First-principles data

HSE06 + spin-orbit coupling run on Ca3Si2P4 in P21/c, electrons finished: absolute Seebeck coefficient S(T = 600 K) at doping level N = 1e+18 cm⁻³ = -614 μV/K, absolute Seebeck coefficient S(T = 600 K) at doping level N = 1e+19 cm⁻³ = -416 μV/K, absolute Seebeck coefficient S(T = 600 K) at doping level N = 1e+20 cm⁻³ = -222 μV/K, absolute Seebeck coefficient S(T = 600 K) at doping level N = 1e+21 cm⁻³ = -68 μV/K
r2SCAN + spin-orbit coupling run on Li₂SrSiO₄ in P3₁21, hole-type charge carriers (remark: The holes are so heavy that they may hop rather than move in bands, which the calculation assumes) finished: absolute Seebeck coefficient S(T = 600 K) at doping level N = 1e+18 cm⁻³ = 834 μV/K, absolute Seebeck coefficient S(T = 600 K) at doping level N = 1e+19 cm⁻³ = 635 μV/K, absolute Seebeck coefficient S(T = 600 K) at doping level N = 1e+20 cm⁻³ = 438 μV/K, absolute Seebeck coefficient S(T = 600 K) at doping level N = 1e+21 cm⁻³ = 245 μV/K
r2SCAN + spin-orbit coupling run on spinel Sn3N4 in Fd-3m, electrons (remark: The undoped crystal's own electrons and holes change the coefficient by 10 μV/K or more up to 10¹⁸ per cm³ at 900 K, and the second set's often at heavier doping and lower temperature too. Those values hang on the gap, and on giving electrons and holes the same relaxation time. r2SCAN usually makes a gap too narrow. HSE06 gives these bands a gap of 1.64 eV) finished: absolute Seebeck coefficient S(T = 600 K) at doping level N = 1e+18 cm⁻³ = -314 μV/K, absolute Seebeck coefficient S(T = 600 K) at doping level N = 1e+19 cm⁻³ = -139 μV/K, absolute Seebeck coefficient S(T = 600 K) at doping level N = 1e+20 cm⁻³ = -42 μV/K
r2SCAN + spin-orbit coupling run on Ca₃ZnO₄ in P4/mmm, conduction electrons finished: absolute Seebeck coefficient S(T = 600 K) at doping level N = 1e+18 cm⁻³ = -471 μV/K, absolute Seebeck coefficient S(T = 600 K) at doping level N = 1e+19 cm⁻³ = -277 μV/K, absolute Seebeck coefficient S(T = 600 K) at doping level N = 1e+20 cm⁻³ = -110 μV/K
r2SCAN + spin-orbit coupling run on Ba2DyNbO6 in Fm-3m, electrons finished: absolute Seebeck coefficient S(T = 600 K) at doping level N = 1e+18 cm⁻³ = -736 μV/K, absolute Seebeck coefficient S(T = 600 K) at doping level N = 1e+19 cm⁻³ = -537 μV/K, absolute Seebeck coefficient S(T = 600 K) at doping level N = 1e+20 cm⁻³ = -339 μV/K, absolute Seebeck coefficient S(T = 600 K) at doping level N = 1e+21 cm⁻³ = -146 μV/K
HSE06 + spin-orbit coupling run on norsethite BaMg(CO₃)₂ in R3̄m, hole-type charge carriers finished: absolute Seebeck coefficient S(T = 600 K) at doping level N = 1e+18 cm⁻³ = 688 μV/K, absolute Seebeck coefficient S(T = 600 K) at doping level N = 1e+19 cm⁻³ = 490 μV/K, absolute Seebeck coefficient S(T = 600 K) at doping level N = 1e+20 cm⁻³ = 295 μV/K, absolute Seebeck coefficient S(T = 600 K) at doping level N = 1e+21 cm⁻³ = 120 μV/K
r2SCAN + spin-orbit coupling run on CuC₄ONH₇Cl in C2/m, conduction electrons finished: absolute Seebeck coefficient S(T = 600 K) at doping level N = 1e+18 cm⁻³ = -742 μV/K, absolute Seebeck coefficient S(T = 600 K) at doping level N = 1e+19 cm⁻³ = -543 μV/K, absolute Seebeck coefficient S(T = 600 K) at doping level N = 1e+20 cm⁻³ = -345 μV/K, absolute Seebeck coefficient S(T = 600 K) at doping level N = 1e+21 cm⁻³ = -147 μV/K
HSE06 + spin-orbit coupling run on SrAg₂Te₂ in P3̄m1, conduction electrons finished: absolute Seebeck coefficient S(T = 600 K) at doping level N = 1e+18 cm⁻³ = -337 μV/K, absolute Seebeck coefficient S(T = 600 K) at doping level N = 1e+19 cm⁻³ = -157 μV/K, absolute Seebeck coefficient S(T = 600 K) at doping level N = 1e+20 cm⁻³ = -52 μV/K
r2SCAN + spin-orbit coupling run on ordered GeSe₀.₂₅S₀.₇₅ in Pm, hole-type charge carriers (remark: The undoped crystal's own electrons and holes change the coefficient by 10 μV/K or more up to 10¹⁹ per cm³ at 900 K, and the second set's often at heavier doping and lower temperature too. Those values hang on the gap, and on giving electrons and holes the same relaxation time. r2SCAN usually makes a gap too narrow. HSE06 gives these bands a gap of 1.05 eV) finished: absolute Seebeck coefficient S(T = 600 K) at doping level N = 1e+18 cm⁻³ = 639 μV/K, absolute Seebeck coefficient S(T = 600 K) at doping level N = 1e+19 cm⁻³ = 445 μV/K, absolute Seebeck coefficient S(T = 600 K) at doping level N = 1e+20 cm⁻³ = 259 μV/K, absolute Seebeck coefficient S(T = 600 K) at doping level N = 1e+21 cm⁻³ = 112 μV/K
r2SCAN + spin-orbit coupling run on 3R-ZrCl2 in R3m, electrons (remark: The undoped crystal's own electrons and holes change the coefficient by 10 μV/K or more up to 10¹⁹ per cm³ at 900 K, and the second set's often at heavier doping and lower temperature too. Those values hang on the gap, and on giving electrons and holes the same relaxation time. r2SCAN usually makes a gap too narrow. HSE06 gives these bands a gap of 1.36 eV) finished: absolute Seebeck coefficient S(T = 600 K) at doping level N = 1e+18 cm⁻³ = -712 μV/K, absolute Seebeck coefficient S(T = 600 K) at doping level N = 1e+19 cm⁻³ = -515 μV/K, absolute Seebeck coefficient S(T = 600 K) at doping level N = 1e+20 cm⁻³ = -319 μV/K, absolute Seebeck coefficient S(T = 600 K) at doping level N = 1e+21 cm⁻³ = -138 μV/K
r2SCAN + spin-orbit coupling run on Nb₂Rh₂GaSb in I4̄2d, hole-type charge carriers (remark: The undoped crystal's own electrons and holes change the coefficient by 10 μV/K or more up to 10¹⁸ per cm³ at 600 K and up to 10¹⁹ at 900 K, and the second set's often at heavier doping and lower temperature too. Those values, of which some even have their sign reversed, hang on the gap, and on giving electrons and holes the same relaxation time. HSE06 gives these bands a gap of 0.91 eV) finished: absolute Seebeck coefficient S(T = 600 K) at doping level N = 1e+18 cm⁻³ = 400 μV/K, absolute Seebeck coefficient S(T = 600 K) at doping level N = 1e+19 cm⁻³ = 393 μV/K, absolute Seebeck coefficient S(T = 600 K) at doping level N = 1e+20 cm⁻³ = 213 μV/K, absolute Seebeck coefficient S(T = 600 K) at doping level N = 1e+21 cm⁻³ = 103 μV/K
r2SCAN + spin-orbit coupling run on LiAlTe₂ in I4̄2d, conduction electrons finished: absolute Seebeck coefficient S(T = 600 K) at doping level N = 1e+18 cm⁻³ = -580 μV/K, absolute Seebeck coefficient S(T = 600 K) at doping level N = 1e+19 cm⁻³ = -386 μV/K, absolute Seebeck coefficient S(T = 600 K) at doping level N = 1e+20 cm⁻³ = -214 μV/K, absolute Seebeck coefficient S(T = 600 K) at doping level N = 1e+21 cm⁻³ = -97 μV/K
HSE06 + spin-orbit coupling run on CaBiO₃ in R3, conduction electrons finished: absolute Seebeck coefficient S(T = 600 K) at doping level N = 1e+18 cm⁻³ = -754 μV/K, absolute Seebeck coefficient S(T = 600 K) at doping level N = 1e+19 cm⁻³ = -556 μV/K, absolute Seebeck coefficient S(T = 600 K) at doping level N = 1e+20 cm⁻³ = -359 μV/K, absolute Seebeck coefficient S(T = 600 K) at doping level N = 1e+21 cm⁻³ = -173 μV/K
HSE06 + spin-orbit coupling run on Ge(PO₄)F in Pnma, conduction electrons finished: absolute Seebeck coefficient S(T = 600 K) at doping level N = 1e+18 cm⁻³ = -496 μV/K, absolute Seebeck coefficient S(T = 600 K) at doping level N = 1e+19 cm⁻³ = -300 μV/K, absolute Seebeck coefficient S(T = 600 K) at doping level N = 1e+20 cm⁻³ = -126 μV/K
r2SCAN + spin-orbit coupling run on CsKNa2Li12Si4O16 in I4/m, electrons finished: absolute Seebeck coefficient S(T = 600 K) at doping level N = 1e+18 cm⁻³ = -505 μV/K, absolute Seebeck coefficient S(T = 600 K) at doping level N = 1e+19 cm⁻³ = -309 μV/K, absolute Seebeck coefficient S(T = 600 K) at doping level N = 1e+20 cm⁻³ = -132 μV/K
HSE06 + spin-orbit coupling run on AgPSe in Pnma, hole-type charge carriers finished: absolute Seebeck coefficient S(T = 600 K) at doping level N = 1e+18 cm⁻³ = -53 μV/K, absolute Seebeck coefficient S(T = 600 K) at doping level N = 1e+19 cm⁻³ = -26 μV/K, absolute Seebeck coefficient S(T = 600 K) at doping level N = 1e+20 cm⁻³ = 99 μV/K, absolute Seebeck coefficient S(T = 600 K) at doping level N = 1e+21 cm⁻³ = 48 μV/K
r2SCAN + spin-orbit coupling run on Rb3AlO3 in C2/m, holes (remark: The holes are so heavy that they may hop rather than move in bands, which the calculation assumes) finished: absolute Seebeck coefficient S(T = 600 K) at doping level N = 1e+18 cm⁻³ = 841 μV/K, absolute Seebeck coefficient S(T = 600 K) at doping level N = 1e+19 cm⁻³ = 643 μV/K, absolute Seebeck coefficient S(T = 600 K) at doping level N = 1e+20 cm⁻³ = 445 μV/K, absolute Seebeck coefficient S(T = 600 K) at doping level N = 1e+21 cm⁻³ = 248 μV/K
HSE06 + spin-orbit coupling run on AlRhF₆ in R3̄, conduction electrons finished: absolute Seebeck coefficient S(T = 600 K) at doping level N = 1e+18 cm⁻³ = -835 μV/K, absolute Seebeck coefficient S(T = 600 K) at doping level N = 1e+19 cm⁻³ = -636 μV/K, absolute Seebeck coefficient S(T = 600 K) at doping level N = 1e+20 cm⁻³ = -438 μV/K, absolute Seebeck coefficient S(T = 600 K) at doping level N = 1e+21 cm⁻³ = -240 μV/K
HSE06 + spin-orbit coupling run on AgAuF₄ in I4/mcm, conduction electrons finished: absolute Seebeck coefficient S(T = 600 K) at doping level N = 1e+18 cm⁻³ = -753 μV/K, absolute Seebeck coefficient S(T = 600 K) at doping level N = 1e+19 cm⁻³ = -555 μV/K, absolute Seebeck coefficient S(T = 600 K) at doping level N = 1e+20 cm⁻³ = -359 μV/K, absolute Seebeck coefficient S(T = 600 K) at doping level N = 1e+21 cm⁻³ = -179 μV/K
HSE06 + spin-orbit coupling run on PtIn₆Ge₂O₉ in Fm3̄m, hole-type charge carriers finished: absolute Seebeck coefficient S(T = 600 K) at doping level N = 1e+18 cm⁻³ = 773 μV/K, absolute Seebeck coefficient S(T = 600 K) at doping level N = 1e+19 cm⁻³ = 574 μV/K, absolute Seebeck coefficient S(T = 600 K) at doping level N = 1e+20 cm⁻³ = 376 μV/K, absolute Seebeck coefficient S(T = 600 K) at doping level N = 1e+21 cm⁻³ = 179 μV/K
r2SCAN + spin-orbit coupling run on BiGa₂BO₆ in C2/c, hole-type charge carriers finished: absolute Seebeck coefficient S(T = 600 K) at doping level N = 1e+18 cm⁻³ = 735 μV/K, absolute Seebeck coefficient S(T = 600 K) at doping level N = 1e+19 cm⁻³ = 536 μV/K, absolute Seebeck coefficient S(T = 600 K) at doping level N = 1e+20 cm⁻³ = 339 μV/K, absolute Seebeck coefficient S(T = 600 K) at doping level N = 1e+21 cm⁻³ = 147 μV/K
HSE06 + spin-orbit coupling run on YScTeO₆ in P3̄1c, conduction electrons finished: absolute Seebeck coefficient S(T = 600 K) at doping level N = 1e+18 cm⁻³ = -734 μV/K, absolute Seebeck coefficient S(T = 600 K) at doping level N = 1e+19 cm⁻³ = -536 μV/K, absolute Seebeck coefficient S(T = 600 K) at doping level N = 1e+20 cm⁻³ = -339 μV/K, absolute Seebeck coefficient S(T = 600 K) at doping level N = 1e+21 cm⁻³ = -153 μV/K
HSE06 + spin-orbit coupling run on CdV2O6 in C2/m, holes finished: absolute Seebeck coefficient S(T = 600 K) at doping level N = 1e+18 cm⁻³ = 841 μV/K, absolute Seebeck coefficient S(T = 600 K) at doping level N = 1e+19 cm⁻³ = 642 μV/K, absolute Seebeck coefficient S(T = 600 K) at doping level N = 1e+20 cm⁻³ = 444 μV/K, absolute Seebeck coefficient S(T = 600 K) at doping level N = 1e+21 cm⁻³ = 245 μV/K
HSE06 + spin-orbit coupling run on Ca₃Ga₃SbSi₂O₁₄ in P321, conduction electrons finished: absolute Seebeck coefficient S(T = 600 K) at doping level N = 1e+18 cm⁻³ = -481 μV/K, absolute Seebeck coefficient S(T = 600 K) at doping level N = 1e+19 cm⁻³ = -286 μV/K, absolute Seebeck coefficient S(T = 600 K) at doping level N = 1e+20 cm⁻³ = -116 μV/K
r2SCAN + spin-orbit coupling run on LuBiO₃ in Pnma, hole-type charge carriers finished: absolute Seebeck coefficient S(T = 600 K) at doping level N = 1e+18 cm⁻³ = 680 μV/K, absolute Seebeck coefficient S(T = 600 K) at doping level N = 1e+19 cm⁻³ = 483 μV/K, absolute Seebeck coefficient S(T = 600 K) at doping level N = 1e+20 cm⁻³ = 290 μV/K, absolute Seebeck coefficient S(T = 600 K) at doping level N = 1e+21 cm⁻³ = 132 μV/K
HSE06 + spin-orbit coupling run on LaGaF6 in Fm-3m, holes (remark: The holes are so heavy that they may hop rather than move in bands, which the calculation assumes) finished: absolute Seebeck coefficient S(T = 600 K) at doping level N = 1e+18 cm⁻³ = 912 μV/K, absolute Seebeck coefficient S(T = 600 K) at doping level N = 1e+19 cm⁻³ = 714 μV/K, absolute Seebeck coefficient S(T = 600 K) at doping level N = 1e+20 cm⁻³ = 516 μV/K, absolute Seebeck coefficient S(T = 600 K) at doping level N = 1e+21 cm⁻³ = 318 μV/K
HSE06 + spin-orbit coupling run on SrP₃ in C2/m, hole-type charge carriers finished: absolute Seebeck coefficient S(T = 600 K) at doping level N = 1e+18 cm⁻³ = 635 μV/K, absolute Seebeck coefficient S(T = 600 K) at doping level N = 1e+19 cm⁻³ = 437 μV/K, absolute Seebeck coefficient S(T = 600 K) at doping level N = 1e+20 cm⁻³ = 240 μV/K, absolute Seebeck coefficient S(T = 600 K) at doping level N = 1e+21 cm⁻³ = 57 μV/K
HSE06 + spin-orbit coupling run on ordered CuInTe₁.₅S₀.₅ in C2, conduction electrons finished: absolute Seebeck coefficient S(T = 600 K) at doping level N = 1e+18 cm⁻³ = -307 μV/K, absolute Seebeck coefficient S(T = 600 K) at doping level N = 1e+19 cm⁻³ = -139 μV/K, absolute Seebeck coefficient S(T = 600 K) at doping level N = 1e+20 cm⁻³ = -92 μV/K
r2SCAN + spin-orbit coupling run on AgPb₂Br₅ in C2/c, hole-type charge carriers finished: absolute Seebeck coefficient S(T = 600 K) at doping level N = 1e+18 cm⁻³ = 615 μV/K, absolute Seebeck coefficient S(T = 600 K) at doping level N = 1e+19 cm⁻³ = 417 μV/K, absolute Seebeck coefficient S(T = 600 K) at doping level N = 1e+20 cm⁻³ = 219 μV/K, absolute Seebeck coefficient S(T = 600 K) at doping level N = 1e+21 cm⁻³ = 53 μV/K
HSE06 + spin-orbit coupling run on Ba₂SrTeO₆ in R3̄, conduction electrons finished: absolute Seebeck coefficient S(T = 600 K) at doping level N = 1e+18 cm⁻³ = -479 μV/K, absolute Seebeck coefficient S(T = 600 K) at doping level N = 1e+19 cm⁻³ = -284 μV/K, absolute Seebeck coefficient S(T = 600 K) at doping level N = 1e+20 cm⁻³ = -114 μV/K
HSE06 + spin-orbit coupling run on ordered AgAlTe₀.₅Se₁.₅ in C2, hole-type charge carriers finished: absolute Seebeck coefficient S(T = 600 K) at doping level N = 1e+18 cm⁻³ = 653 μV/K, absolute Seebeck coefficient S(T = 600 K) at doping level N = 1e+19 cm⁻³ = 456 μV/K, absolute Seebeck coefficient S(T = 600 K) at doping level N = 1e+20 cm⁻³ = 275 μV/K, absolute Seebeck coefficient S(T = 600 K) at doping level N = 1e+21 cm⁻³ = 130 μV/K
r2SCAN + spin-orbit coupling run on Ag3SbS3 in P21/c, electrons finished: absolute Seebeck coefficient S(T = 600 K) at doping level N = 1e+18 cm⁻³ = -666 μV/K, absolute Seebeck coefficient S(T = 600 K) at doping level N = 1e+19 cm⁻³ = -469 μV/K, absolute Seebeck coefficient S(T = 600 K) at doping level N = 1e+20 cm⁻³ = -278 μV/K, absolute Seebeck coefficient S(T = 600 K) at doping level N = 1e+21 cm⁻³ = -108 μV/K